Simulation summary

[r²SCAN+rVV10] tetragonal SrTiO3(001) (SrO termination), clean at the outset, after O→Cl exchange of 0.8 O per nm² with 2 Cl per O removed, in-plane supercell area: 1.21 nm2 (remark: from a provisional projection): mean Cl-Ti ICOHP (added Cl bonded to 4 Sr and 1 Ti) = -0.70 eV, mean Cl-Ti bond order ICOBI (added Cl bonded to 4 Sr and 1 Ti) = 0.11, mean Cl-Sr ICOHP (added Cl bonded to 4 Sr and 1 Ti) = -0.69 eV, mean Cl-Sr bond order ICOBI (added Cl bonded to 4 Sr and 1 Ti) = 0.09